Calculated properties

BEEF-vdW run on HgCd2Se3 in Cc finished: cell volume per atom = 31.0 A^3/atom
TASK run on CSi9 in R3m finished: near-Fermi-level density of states (DOS, window half-width ≈ 0.2 eV) = 0.020 states/eV per atom